MnNi3 (Pm-3m): calculated and measured properties

Net moment. Measurements give 1.1 μB (saturation moment per atom, Cu3Au type, 0 K, ordered), 1.02 μB (saturation moment per atom, atomically ordered) and 1.015 μB (saturation moment per atom, ordered, annealed 3 weeks at 470 C, extrapolated to infinite field and 0 K, specific magnetization). Calculations give 1.095 μB/atom with DFT (PBE), 1.181 μB/atom with optB88-vdW, 1.027 μB/atom with DFT-LDA, 1.376 μB/atom with LAK and 1.12 μB/atom with RPBE.